When a neutral La vacancy (V_La) in L21 LaCu2In (La-rich growth conditions) is calculated with DFT-r2SCAN, the formation energy is 0.93 eV.